{"compound": "Si2N2O in non-crystalline form", "system": "reaction Si-N + H2O → Si-OH + H-N of one molecule with one Si-N bond, one bond of length 1.87 Å, chosen for low product energy, between the attacked Si (bound to 1 O and 3 N) and the departing N (bound to 3 Si, at 89° and 153° to the bond)", "method": "r2SCAN on r2SCAN+rVV10 geometries", "remark": "barely checked against measurements; a learned potential made the glass; probably about 0.2 eV too low, to judge by coupled cluster on molecules; the highest of 2 saddles; a higher saddle may lie on the way", "ΔE‡ (relative to the separated gas molecule and glass) [eV]": 0.89, "E_act with respect to the molecule's most favorable state next to the bond [eV]": 1.14}
{"compound": "amorphous Al2O3 with 7.2×10¹⁴ OH/cm²", "system": "reaction Mo(CO)6 → Mo(CO)5* + CO at a full inhibitor layer of benzenethiol (bound by PhSH + OH* → C6H5S* + H2O; 2.7 per nm²), supercell area of 1.11 nm²", "method": "optB88-vdW//r2SCAN+rVV10", "remark": "not checked against measurements; an unconfirmed saddle; one patch of a glass that a learned potential made; the slab has a lower form", "saddle-point energy relative to the isolated reactants [eV]": 1.56, "activation barrier from the adsorbed state [eV]": 2.64}
{"compound": "bare (0001) face of ruthenium", "system": "reaction Hf(NMe2)4 → C8H23HfN4* + H* (by C-H scission; Hf(NMe2)4 = tetrakis(dimethylamido)hafnium) at a full inhibitor layer of benzotriazole (bound by benzotriazole → C6H5N3*; 1.9 per nm²), less one molecule per cell,, supercell area of 1.57 nm²", "method": "optB88-vdW//r2SCAN+rVV10", "remark": "not checked against measurements", "saddle-point energy relative to the isolated reactants [eV]": -1.62, "activation barrier from the adsorbed state [eV]": 0.46, "inhibitor-induced shift in transition-state energy (inhibited minus uninhibited surface, each at its best site) [eV]": 1.10, "final-state energy with products adsorbed, relative to reactants at infinite separation [eV]": -2.33}
{"compound": "SrTiO3 in non-crystalline form", "system": "reaction Sr-O + H2O → Sr-OH + H-O of one molecule with one Sr-O bond, one representative site: d(Sr–O) = 2.59 Å, attacked Sr neighbors 7 O, leaving O neighbors 1 Ti + 3 Sr, ∠Sr–O–X = 106°, 110°, 118° from this bond", "method": "r2SCAN+rVV10", "remark": "barely checked against measurements; a learned potential made the glass; other bonds change too; probably about 0.2 eV too low, to judge by coupled cluster on molecules; the search is unsure in glasses with a metal; the attacked bond doesn't fully break", "ΔE‡ (relative to the separated gas molecule and glass) [eV]": 0.09, "E_act with respect to the molecule's most favorable state next to the bond [eV]": 0.35}
{"compound": "amorphous SiO2 with 4.1 OH per nm²", "system": "reaction [C2H3O2]* + Ti(NMe2)4 → NMe2* + [C2H3O2]Ti(NMe2)3 (Ti(NMe2)4 = tetrakis(dimethylamido)titanium) at a full inhibitor layer of acetic acid (bound by AcOH + OH* → C2H3O2* + H2O; 3.4 per nm²), 1.45 nm² cell", "method": "optB88-vdW//r2SCAN+rVV10", "remark": "not checked against measurements; from a constrained structure, not a true saddle; one patch of a glass that a learned potential made; the slab has a lower form", "saddle-point energy relative to the isolated reactants [eV]": -0.25, "activation barrier from the adsorbed state [eV]": 0.73}
{"compound": "bare (0001) face of cobalt", "system": "reaction Ru(tmm)(CO)3 → Ru(tmm)(CO)2* + CO* (Ru(tmm)(CO)3 = tricarbonyl(trimethylenemethane)ruthenium) at a full inhibitor layer of (dimethylamino)trimethylsilane (bound by SiMe3(NMe2) → SiC5H14N* + ½ H2; 2.0 per nm²), supercell area of 1.47 nm²", "method": "rev-vdW-DF2//r2SCAN+rVV10", "remark": "not checked against measurements; the inhibitors move aside, over an unknown barrier; the top may be a constrained point on the way into the layer", "saddle-point energy relative to the isolated reactants [eV]": -0.07, "inhibitor-induced shift in transition-state energy (inhibited minus uninhibited surface, each at its best site) [eV]": 2.34}
{"compound": "amorphous Si3N4 with 4.3 NH2 and 4.3 NH per nm²", "system": "reaction [C2H3O2]* + Mo(NtBu)2(NMe2)2 → NMe2* + [C2H3O2]Mo(NtBu)2(NMe2) (Mo(NtBu)2(NMe2)2 = bis(tert-butylimido)bis(dimethylamido)molybdenum) at a full inhibitor layer of acetic acid (bound by AcOH + NH2* → C2H3O2* + NH3; 4.3 per nm²), 1.16 nm² cell", "method": "rev-vdW-DF2//r2SCAN+rVV10", "remark": "not checked against measurements; an unconfirmed saddle; its edge-sharing tetrahedra may be unusually reactive; one patch of a glass that a learned potential made; other bonds change too; the slab has a lower form", "saddle-point energy relative to the isolated reactants [eV]": 1.55}
{"compound": "pristine C54-TiSi2(001)", "system": "reaction Hf(NMe2)4 → Hf(NMe2)3* + NMe2* (Hf(NMe2)4 = tetrakis(dimethylamido)hafnium) at a full inhibitor layer of trimethoxy(propyl)silane (bound by Si(nPr)(OMe)3 → SiC5H13O2* + CH3O*; 1.3 per nm²), supercell area of 1.57 nm²", "method": "optB88-vdW//r2SCAN+rVV10", "remark": "not checked against measurements; from a constrained structure, not a true saddle; the slab has a lower form", "saddle-point energy relative to the isolated reactants [eV]": 0.98, "activation barrier from the adsorbed state [eV]": 2.00, "inhibitor-induced shift in transition-state energy (inhibited minus uninhibited surface, each at its best site) [eV]": 3.69}
{"compound": "CaMgSi2O6 in non-crystalline form", "system": "reaction Mg-O + H2O → Mg-OH + H-O of one molecule with one Mg-O bond, min. found across such bonds", "method": "r2SCAN+rVV10", "remark": "barely checked against measurements; a learned potential made the glass; probably about 0.2 eV too low, to judge by coupled cluster on molecules; the search is unsure in glasses with a metal; the molecule may have easier ways to react; the attacked bond doesn't fully break; includes a lasting rearrangement of the glass", "ΔE‡ (relative to the separated gas molecule and glass) [eV]": -0.96}
{"compound": "amorphous SiO2 network averaging 1/6 OH group per Si atom (model stoichiometry Si36O75H6)", "system": "reaction Si-OH + H2 → Si-H + H2O of one molecule with one Si-OH bond, at one 1.62 Å bond selected for a low transition-state energy, attacked Si coordinated by 4 O, leaving O by 1 H and 1 Si, Si–O–H angle 114°", "method": "r2SCAN on r2SCAN+rVV10 geometries", "remark": "barely checked against measurements; the glass is a bond-switching model; probably about 0.2 eV too low, to judge by coupled cluster on molecules; the highest of 2 saddles", "ΔE‡ (relative to the separated gas molecule and glass) [eV]": 2.30, "E_act with respect to the molecule's most favorable state next to the bond [eV]": 2.34}
{"compound": "low-k organosilicate glass (SiCOH) with a 1:3 CH3:Si ratio (Si30C10O55H30 supercell)", "system": "reaction Si-O + H2O → Si-OH + H-O of one molecule with one Si-O bond, single typical site: bond length 1.6 Å, Si under attack with 4 O neighbors, departing O with 2 Si neighbors and a bond angle of 145°", "method": "rev-vdW-DF2 on r2SCAN+rVV10 geometries", "remark": "barely checked against measurements; the glass is a bond-switching model; probably about 0.2 eV too low, to judge by coupled cluster on molecules", "ΔE‡ (relative to the separated gas molecule and glass) [eV]": 1.19, "E_act with respect to the molecule's most favorable state next to the bond [eV]": 1.44}
{"compound": "amorphous TiO2 with 4.1×10¹⁴ OH/cm²", "system": "reaction MoCl5 → MoCl4* + Cl* at a full inhibitor layer of trimethoxy(propyl)silane (bound by Si(nPr)(OMe)3 + H* → SiC5H13O2* + CH4O; 2.0 per nm²), supercell area of 1.46 nm²", "method": "rev-vdW-DF2//r2SCAN+rVV10", "remark": "not checked against measurements; from a constrained structure, not a true saddle; one patch of a glass that a learned potential made; the true top may be higher", "saddle-point energy relative to the isolated reactants [eV]": -0.66, "inhibitor-induced shift in transition-state energy (inhibited minus uninhibited surface, each at its best site) [eV]": 0.44}